- gaseous GeMeI⁻, doublet, anion of: iodo(methyl)germanium: ωB97X-D3(BJ) Ge–C distance 2.033 Å, Ge–I distance 2.701 Å, ∠C–Ge–I 93 degrees
- gaseous GeMe3I, name: iodotrimethylgermane: ωB97X-D3(BJ) Ge–C distance (center to ligand) 1.942 Å, Ge–I distance 2.516 Å, carbon–germanium–carbon angle 112 degrees, ∠C–Ge–I 107 degrees
- gaseous GeMeI2⁻, singlet, anion of: diiodo(methyl)germanium: ωB97X-D3(BJ) Ge–C distance 2.012 Å, Ge–I distance (center to ligand) 2.673 Å, ∠C–Ge–I 94 degrees, iodine–germanium–iodine angle 99 degrees
- gaseous GeMeBr2, name: dibromo(methyl)germanium: ωB97X-D3(BJ) Ge–C distance 1.957 Å, Ge–Br distance (center to ligand) 2.306 Å, bromine–germanium–bromine angle 108 degrees, ∠Br–Ge–C 108 degrees
- gaseous GeMeBr2⁻, singlet, anion of: dibromo(methyl)germanium: ωB97X-D3(BJ) Ge–C distance 2.010 Å, Ge–Br distance (center to ligand) 2.481 Å, bromine–germanium–bromine angle 99 degrees, narrowest Br–Ge–C angle 93 degrees, largest Br–Ge–C bond angle 94 degrees
- gaseous GeMe(OMe)2, name: dimethoxo(methyl)germanium: ωB97X-D3(BJ) Ge–C distance (center to ligand) 1.951 Å, Ge–O distance (center to ligand) 1.791 Å, narrowest C–Ge–O angle 104 degrees, largest C–Ge–O bond angle 106 degrees, oxygen–germanium–oxygen angle 109 degrees
- gaseous Ge(CH2Ph)Cl3⁺, doublet, cation of: (benzyl)trichlorogermane: ωB97X-D3(BJ) Ge–C distance (center to ligand) 2.011 Å, shortest center-to-ligand Ge-Cl distance 2.093 Å, longest Ge–Cl distance from the central atom to a ligand 2.106 Å, narrowest C–Ge–Cl angle 107 degrees, largest C–Ge–Cl bond angle 108 degrees, smallest angle subtended at germanium by two bonded chlorine atoms 110 degrees
- gaseous GeEt3⁻, singlet, anion of: triethylgermanium: ωB97X-D3(BJ) Ge–C distance (center to ligand) 2.043 Å, carbon–germanium–carbon angle 96 degrees
- gaseous GeMe3(SiCl3), name: trimethyl(trichlorosilyl)germane: ωB97X-D3(BJ) Ge–C distance (center to ligand) 1.950 Å, Ge–Si distance 2.357 Å, carbon–germanium–carbon angle 111 degrees, ∠C–Ge–Si 108 degrees
- gaseous Ge(tBu)Cl3⁻, doublet, anion of: (tert-butyl)trichlorogermane: ωB97X-D3(BJ) Ge–C distance (center to ligand) 2.015 Å, shortest center-to-ligand Ge-Cl distance 2.239 Å, longest Ge–Cl distance from the central atom to a ligand 2.396 Å, narrowest C–Ge–Cl angle 99 degrees, largest C–Ge–Cl bond angle 102 degrees, smallest angle subtended at germanium by two bonded chlorine atoms 103 degrees
- gaseous Ge(CH2SiMe3)Cl3⁺, doublet, cation of: trichloro(trimethylsilylmethyl)germane: ωB97X-D3(BJ) Ge–C distance (center to ligand) 1.949 Å, shortest center-to-ligand Ge-Cl distance 2.094 Å, longest Ge–Cl distance from the central atom to a ligand 2.139 Å, narrowest C–Ge–Cl angle 105 degrees, largest C–Ge–Cl bond angle 113 degrees, smallest angle subtended at germanium by two bonded chlorine atoms 108 degrees
- gaseous Ge(CH2tBu)Cl3: PBE0-D3(BJ) Ge-C bond length (central atom to ligand) 1.939 Å, Ge-Cl bond length (central atom to ligand) 2.139 Å, IAO partial charge of the central Ge atom 1.02 e, q_Bader(Ge), central atom 1.83 e
- gaseous Ge(CH2SiMe3)Cl3⁻, doublet, anion of: trichloro(trimethylsilylmethyl)germane: ωB97X-D3(BJ) Ge–C distance (center to ligand) 1.961 Å, shortest center-to-ligand Ge-Cl distance 2.232 Å, longest Ge–Cl distance from the central atom to a ligand 2.388 Å, narrowest C–Ge–Cl angle 95 degrees, largest C–Ge–Cl bond angle 103 degrees, smallest angle subtended at germanium by two bonded chlorine atoms 101 degrees
- gaseous GeMeF2, name: difluoro(methyl)germanium: ωB97X-D3(BJ) Ge–C distance 1.962 Å, Ge–F distance (center to ligand) 1.744 Å, ∠C–Ge–F 107 degrees, fluorine–germanium–fluorine angle 103 degrees
- gaseous GeMe3Br: PBE0-D3(BJ) Ge-C bond length (central atom to ligand) 1.939 Å, Ge-Br bond length (central atom to ligand) 2.337 Å, IAO partial charge of the central Ge atom 1.00 e, q_Bader(Ge), central atom 1.61 e
- gaseous GeMe3⁻, singlet, anion of: trimethylgermanium: ωB97X-D3(BJ) Ge–C distance (center to ligand) 2.041 Å, carbon–germanium–carbon angle 96 degrees